With r²SCAN, we obtain for HgBeS₂ (space group Pna2₁) an electron effective mass of 0.27 m_e.
Calculations on double perovskite Sr₂CaTeO₆ with r²SCAN yield an elastic constant (C44) of 67.8 GPa, an elastic constant (C55) of 61.2 GPa, an elastic constant (C66) of 73.8 GPa, an elastic constant (C15) of -1.7 GPa, an elastic constant (C25) of 7.6 GPa and an elastic constant (C35) of -9.7 GPa.